First-principles data

V_O+H near the interface of the HfO2/SiO2/Si(001) stack, interface 1 (upper Si(001) against SiO2) + 0.1 Å into a-SiO2 / TASK (remark: one site in one model; the same calculation in HSE06 missed its lab check) / +1/-1 trap level above the silicon valence band edge: 0.62 eV
near-interfacial V_Si center in a SiO2-on-Si(111) stack, Si side of interface 1, 1.9 Å in, site bound to 4 Si / HSE06 hybrid DFT (remark: one site in one model; a metastable level; a nearby site is lower; a lower state of another sort isn't counted; this method missed its lab check) / 0/-1 trap level above the silicon valence band edge: 1.06 eV / thermodynamic transition level (0/-1), energy below the conduction band minimum of Si: 0.06 eV / Fermi level above the amorphous SiO2 VBM at which charge states 0 and -1 have equal formation energy: 4.56 eV / EC − Et (0/-1, a-SiO2): 2.91 eV
W-for-Si substitution near the Si4O5N2/Si(001) interface, interface 2, depth 1.4 Å into a-Si4O5N2, CN(N) = 1, CN(O) = 3 / HISS (remark: one site in one model; one charge is only metastable; includes a wider rearrangement of the stack; the same calculation in HSE06 missed its lab check) / +2/+1 trap level above the silicon valence band edge: -0.69 eV
H interstitial close to the Si(001)/Al2O3 interface, 0.8 Å into the Si from interface 1, the upper (001) face of Si against Al2O3, bonded to 1 O at charge +1, bonded to 1 Si at charge -1 / HSE06 hybrid DFT (remark: one site in one model; a metastable level; its rebonding leaves an atom further out short of a bond; this method missed its lab check) / 0/-1 trap level above the silicon valence band edge: 0.83 eV / thermodynamic transition level (0/-1), energy below the conduction band minimum of Si: 0.30 eV / Fermi level above the amorphous Al2O3 VBM at which charge states 0 and -1 have equal formation energy: 3.02 eV / EC − Et (0/-1, a-Al2O3): 2.42 eV
near-interfacial V_Si center in a Si3N4-on-Si(111) stack, Si side of interface 1, 7.0 Å in, site bound to 4 Si / r2SCAN meta-GGA (remark: one site in one model; one charge is only metastable; the same calculation in HSE06 missed its lab check) / +2/+1 trap level above the silicon valence band edge: -0.34 eV / +1/0 trap level above the silicon valence band edge: -0.20 eV
near-interface P–H complex (P on the Si site) in HfO2/Si(001), d = 3.1 Å into Si, interface 1: upper Si(001)/HfO2 / HSE06 hybrid DFT (remark: one site in one model; one charge is only metastable; its depth differs with its charge; this method missed its lab check) / +2/+1 trap level above the silicon valence band edge: 2.34 eV / +2/0 trap level above the silicon valence band edge: 1.21 eV / 0/-2 trap level above the silicon valence band edge: 1.74 eV
an O vacancy near the interface of ZrO2/SiO2 on Si(001), 4.7 Å into the amorphous ZrO2 from interface 3, the second interface of SiO2 with ZrO2, at a site bonded to 3 Zr / HISS (remark: one site in one model; one charge is only metastable; the glass itself may hold the carrier; not converged with the cell's size; the same calculation in HSE06 missed its lab check) / 0/-1 trap level above the silicon valence band edge: 1.53 eV